{"compound": "GaAlO3", "space_group": "Pna2_1", "method": "r2SCAN", "4s orbital population per Ga atom (occupied states)": 0.5, "occupied Ga 4s band center relative to the valence band maximum [eV]": -6.02, "4p orbital population per Ga atom (occupied states)": 0.7, "occupied Ga 4p band center relative to the valence band maximum [eV]": -3.88, "3p orbital population per Al atom (occupied states)": 0.7, "occupied Al 3p band center relative to the valence band maximum [eV]": -3.60}
{"compound": "Co2Pt3", "space_group": "I4/mmm", "method": "r2SCAN", "shortest Co–Pt bond length [Å]": 2.62}
{"compound": "BS2F3", "space_group": "C2/c", "method": "r²SCAN+rVV10", "m_h* (∥ c) [m₀]": 0.49, "m_h* (∥ b) [m₀]": 14, "effective mass of holes normal to the (100) plane [m₀]": 19}
{"compound": "K2CuPd3F12", "space_group": "C2/m", "method": "r²SCAN+U", "3p orbital population per K atom (occupied states)": 6.0, "occupied K 3p band center relative to the valence band maximum [eV]": -12.44, "3d orbital population per Cu atom (occupied states)": 9.1, "occupied Cu 3d band center relative to the valence band maximum [eV]": -3.51, "4d orbital population per Pd atom (occupied states)": 8.0, "occupied Pd 4d band center relative to the valence band maximum [eV]": -2.93}
{"compound": "ThPa2Fe", "space_group": "Cmcm", "method": "r2SCAN", "imaginary part of the dielectric constant due to interband transitions at 3 eV": 25, "imaginary part of the dielectric constant due to interband transitions at 5 eV": 9.6}
{"compound": "K2AlF5·H2O", "space_group": "Cmcm", "method": "r2SCAN", "compression modulus [GPa]": 27}
{"compound": "La2Rh4AgSn3", "space_group": "P-4m2", "method": "r2SCAN", "reflectance at 450 nm [%]": 53, "reflectance at 550 nm [%]": 52, "reflectance at 633 nm [%]": 54, "reflectance at 650 nm [%]": 53}
{"compound": "Ca2MgNi3Ge4", "space_group": "P-4m2", "method": "r2SCAN", "reflectance at 450 nm [%]": 35, "reflectance at 550 nm [%]": 53, "reflectance at 633 nm [%]": 58, "reflectance at 650 nm [%]": 59}
{"compound": "Mn2SiF8", "space_group": "C2/m", "method": "r²SCAN+U", "elastic stiffness C11 [GPa]": 204, "elastic stiffness C12 [GPa]": 39.0, "elastic stiffness C13 [GPa]": 78.4, "elastic stiffness C22 [GPa]": 163, "elastic stiffness C23 [GPa]": 45.5, "elastic stiffness C33 [GPa]": 162}
{"compound": "CaAgSbTe3", "space_group": "P2_1/m", "method": "r²SCAN+rVV10 shifted to the HSE06 gap", "index of refraction along b at a wavelength of 589 nm": 4.67, "RI at 589 nm (vibration direction 26° from a)": 4.55, "principal refractive index at 589 nm (axis inclined 14° to c)": 5.59}
{"compound": "Ba3ScNp2O9", "space_group": "Cm", "method": "r2SCAN", "hole effective mass along a [m₀]": 11, "m_h* (∥ b) [m₀]": 13, "m_h* (∥ c) [m₀]": 38}
{"compound": "Ta6CoRh5", "space_group": "Immm", "method": "r2SCAN", "Fermi-level DOS projected onto Ta 5d orbitals (per eV per Ta atom)": 0.91, "Fermi-level DOS projected onto Co 3d orbitals (per eV per Co atom)": 0.55, "Fermi-level DOS projected onto Rh 4d orbitals (per eV per Rh atom)": 0.39}
{"compound": "NaPbB5O9", "space_group": "P2_1/c", "method": "r2SCAN", "elastic stiffness C46 [GPa]": 3.6}
{"compound": "GaPSe3S", "space_group": "P1", "method": "r²SCAN+rVV10", "hole mass 22° off [011] [m₀]": 0.62, "hole mass 20° off [110] [m₀]": 0.67, "hole mass 12° off [1−11] [m₀]": 1.2}
{"compound": "CaRh5P2", "space_group": "Immm", "method": "r2SCAN", "elastic stiffness C44 [GPa]": 21.7, "elastic stiffness C55 [GPa]": 131, "elastic stiffness C66 [GPa]": 82.7}
{"compound": "CuCd2NpO6", "space_group": "C2/m", "method": "r²SCAN shifted to the HSE06 gap", "absorption threshold for vertical transitions at α = 1 μm⁻¹ [eV]": 2.90, "calculated blueshift of the absorption onset from the bandgap [eV]": 0.04, "absorption threshold for vertical transitions at α = 10 μm⁻¹ [eV]": 3.11, "coefficient of direct absorption for 589 nm light [per μm]": 0.00, "ideal solar cell efficiency for a 0.5 μm thick absorber with direct absorption only [%]": 5.8}